When GaBN2 (R3m) (at 10 GPa) is calculated with MS2, the hole mass (harmonic mean over directions) is 0.576 m_e. When CdRh2O4 (Fd-3m) is calculated with r2SCAN meta-GGA, the hole mass (harmonic mean over directions) is 2.636 m_e. We ran WC on GeSiO4 (P63) (at 12 GPa) and found that its hole mass (harmonic mean over directions) is 1.845 m_e. When Mg5S4Se (R3m) is calculated with DFT (PBEsol), the hole mass (harmonic mean over directions) is 0.699 m_e. When Sc3YIn2N6 (C2/m) is calculated with DFT (PBE), the hole mass (harmonic mean over directions) is 0.524 m_e. We ran LDA (VWN) on Mo2Se3Te (P3m1) (-0.75% biaxial strain in the (0001) plane) and found that its hole mass (harmonic mean over directions) is 1.313 m_e. When In4GaYN6 (Cm) is calculated with optB88-vdW (remark: doubtful), the hole mass (harmonic mean over directions) is 1.867 m_e. When NaAuC2N2 (R-3) is calculated with r²SCAN+rVV10 (remark: doubtful), the hole mass (harmonic mean over directions) is 0.359 m_e. We ran PBE+D3(BJ) on Al3PAsSb (Cm) and found that its hole mass (harmonic mean over directions) is 0.249 m_e. We ran r2SCAN meta-GGA on cubic potassium hexabromoplatinate (Fm-3m) (strained +2.4% in shear between [110] and [001]) and found that its hole mass (harmonic mean over directions) is 1.109 m_e, its energy relative to the unstrained cell is 0.550 meV/atom and its shear stress is 0.238 GPa. When Zr3TiO8 (Amm2) is calculated with mBJ (remark: doubtful), the hole mass (harmonic mean over directions) is 1.838 m_e. When Na2Ba2H3F3 (P-4m2) is calculated with PBEsol+D3(BJ) (remark: doubtful), the hole mass (harmonic mean over directions) is 1.971 m_e. When a nanosheet of CuAlI4 (in-plane strain: -0.5%, biaxial) is calculated with PBE+D3(BJ) (remark: doubtful), the hole mass (harmonic mean over directions) is 0.804 m_e. When Mg6S4TeSe (P3) ((0001) biaxial strain, ε_∥ = -3.6%, ε_⊥ = 0) is calculated with DFT (PBEsol) (remark: doubtful), the hole mass (harmonic mean over directions) is 0.655 m_e. We ran rev-vdW-DF2 on B2NAs (Pmm2) (remark: doubtful) and found that its hole mass (harmonic mean over directions) is 0.409 m_e. When CsO (Immm) (+3% uniaxial strain along [001], other dimensions held) is calculated with DFT (PBEsol), the hole mass (harmonic mean over directions) is 1.575 m_e, the energy relative to the unstrained cell is 3.000 meV/atom and the uniaxial stress, positive in tension is 1.366 GPa. We ran DFT (PBE) on Mg2SiGeO6 (Cm) (remark: doubtful) and found that its hole mass (harmonic mean over directions) is 2.432 m_e. We ran r2SCAN meta-GGA on Li8PbO6 (R-3) (+1.6% uniaxial strain along [0001]) (remark: doubtful) and found that its hole mass (harmonic mean over directions) is 1.568 m_e. When InGa3O6 (Cm) ((010) biaxial strain, ε_∥ = -3%, ε_⊥ = 0) is calculated with r2SCAN meta-GGA (remark: doubtful), the hole mass (harmonic mean over directions) is 1.333 m_e. We ran DFT-LDA on CdBe2N2 (P-3m1) and found that its hole mass (harmonic mean over directions) is 0.648 m_e. When silver tantalate (Pm-3m) (-3% isotropic strain within the (001) plane) is calculated with DFT-LDA, the hole mass (harmonic mean over directions) is 0.785 m_e, the energy relative to the unstrained cell is 41.79 meV/atom and the mean in-plane stress, positive in tension is -20.05 GPa. We ran DFT (PBE) on SnSi4C5 (R3m) (+1% isotropic strain within the (0001) plane) and found that its hole mass (harmonic mean over directions) is 0.617 m_e, its energy relative to the unstrained cell is 3.380 meV/atom and its mean in-plane stress, positive in tension is 4.660 GPa. When YGa3Al2N6 (Cm) is calculated with r2SCAN meta-GGA, the hole mass (harmonic mean over directions) is 1.162 m_e. When WMoSe2Te2 (P3m1) (strained +2.25% in shear between [11-20] and [0001]) is calculated with optB88-vdW, the hole mass (harmonic mean over directions) is 1.103 m_e, the energy relative to the unstrained cell is 0.486 meV/atom and the shear stress is 0.282 GPa. When Ga4TeSe3 (P3m1) (-2.4% axial strain in the [11-20] direction) is calculated with PBE+rVV10L, the hole mass (harmonic mean over directions) is 0.246 m_e. When In3AlP4 (Pm) (keeping the In3AlAs4 lattice) is calculated with LAK, the hole mass (harmonic mean over directions) is 0.231 m_e. When a nanosheet of bismuth sulfide bromide (in-plane strain: -1.5%, biaxial) is calculated with DFT (PBE) (remark: doubtful), the hole mass (harmonic mean over directions) is 0.773 m_e. When Mg2ZnO3 (P-3m1) (+2% isotropic strain within the (0001) plane) is calculated with DFT (PBEsol), the hole mass (harmonic mean over directions) is 1.101 m_e, the energy relative to the unstrained cell is 8.043 meV/atom and the mean in-plane stress, positive in tension is 6.888 GPa. When YAl2InN4 (Cmmm) is calculated with DFT (PBEsol) (remark: doubtful), the hole mass (harmonic mean over directions) is 0.583 m_e. We ran rVV10 on WSeTe (Cm) (-0.8% isotropic strain within the (001) plane) and found that its hole mass (harmonic mean over directions) is 1.196 m_e, its energy relative to the unstrained cell is 1.038 meV/atom and its mean in-plane stress, positive in tension is -0.887 GPa. We ran PW91 on Li2NbAsO6 (R3) (remark: doubtful) and found that its hole mass (harmonic mean over directions) is 2.692 m_e. We ran DFT (PBE) on InNO4 (P3221) (remark: doubtful) and found that its hole mass (harmonic mean over directions) is 7.468 m_e.